Simulation summary

## CuZn2AlS4 [I-4, #82]
r2SCAN, quasi-harmonic to first order results
average linear CTE at 300 K (r2SCAN): 7.6 ppm/K
mean linear CTE (300–1000 K, r2SCAN): 8.6 ppm/K
average Grüneisen parameter at 300 K (r2SCAN): 0.972
α_V B_T (300 K, r²SCAN): 1.87 MPa/K

## calcium magnesium orthosilicate olivine
r2SCAN, quasi-harmonic to first order results
average linear CTE at 300 K (r2SCAN): 9.2 ppm/K
mean linear CTE (300–1000 K, r2SCAN): 10.9 ppm/K
average Grüneisen parameter at 300 K (r2SCAN): 1.24
α_V B_T (300 K, r²SCAN): 2.92 MPa/K
experiment: linear thermal expansion coefficient 12.8 10⁻⁶/K (monticellite, 273 to 1473 K)